Computed values

Q: What does DFT (PBEsol) give for Fe2BiLaO6 in R32, rhombohedral (AFM, alternating (0001) planes)?
A: The average volume per atom is 12 Å³ per atom.

Task: estimate the DFT (PBE) result for CsLi3S2 in P-3m1 (+1% biaxial strain in the (0001) plane).
Answer: average volume per atom 34 Å³ per atom